DFT results

Crystal & Symmetry & Theory & Width of the hyperbolic region [eV] & Mean ε2 over 800–2500 nm (interband only, no Drude term) \\
\hline
La$_{3}$Ni$_{2}$Sn$_{7}$ & Cmmm, No. 65 & r2SCAN meta-GGA & 0.00 & 42 \\